First-principles data

Q: What does r²SCAN on r²SCAN+rVV10 geometries give for a Zr atom (in C4H11N2Zr; bonded to 2 N and C, and to 2 O of the surface) of the adsorbed product of the step O-Zr(NMe2)3* → O-Zr(NMe2)(NMeCH2)* + HNMe2 (earlier: Zr(NMe2)4 binds at O-H and loses NMe2 as HNMe2) on hydroxylated monoclinic ZrO2(-111), with 4.5 bridging OH per nm² (coverage 0.75 per nm²) (remark: the product may have lower forms)?
A: The Q_Bader of Zr (ground state) is 2.35 e, the net Bader charge of the core-ionized zirconium atom, core-hole charge included is 2.29 e and the Bader electrons gained by the adsorbate upon core-hole creation (overestimates the charge transfer) is 0.47.